Simulation summary

vdW-DF3-opt1 predicts that BaZrAsPO8 (Cm) (remark: doubtful) has a me* of 1.46 m_0.

r²SCAN predicts that ScCo2BSi (I4mm) has a formation energy of -0.6 eV/atom.

r²SCAN gives TaCu3 (Pm-3m) (remark: without LO-TO splitting) a highest Γ-point phonon frequency of 177 1/cm.

GGA-PBEsol gives MgZn2S2Se (I-4m2) (+0.75% shear, axes [110] and [001]) a strain energy per atom of 0.135 meV atom⁻¹ and a tangential stress of 0.272 GPa.

PET-OMat-S+D3(BJ) (machine-learned potential) gives BaCaPH (P63mc) a bulk modulus of 34 GPa.

HSE gives Mg4Mn4Sn3Ge (I4mm) a formation energy of -0.2 eV/atom.

r²SCAN predicts that V2SiSb3 (P-4m2) has a phonon-induced electrical resistivity parallel to the basal plane at 300 K of 75.10 μΩ cm, a c-axis ρe-ph at 300 K of 104.4 μΩ cm, an electron-phonon coupling strength λ of 0.347 and a 300 K electron mean free path of 3.859 nm.

r2SCAN+rVV10 predicts that HfSn2S2Se4 (P3m1) has a lowest zone-center optical phonon frequency (negative if imaginary) of 18.10 1/cm.

In experiments on unstrained CdSe (sphalerite, F-43m), the band gap is 1.7 eV (300 K, direct). HSE predicts that zinc-blende CdSe (+2% biaxial strain parallel to (110), zero out-of-plane strain) has a calculated minimum direct band gap of 1.349 eV, a strain energy per atom of 7.477 meV atom⁻¹ and a mean biaxial stress (tension positive) of 2.124 GPa.

GGA-PBEsol gives Rb2MgC2O6 (R-3m) a me* of 1.22 m_0.

r²SCAN predicts that WAlSe4 (C2/m) has a formation energy of -0.5 eV/atom.

rev-vdW-DF2 predicts that SnPt3Se8 (C2/m) has a calculated band gap Eg of 0.0 eV.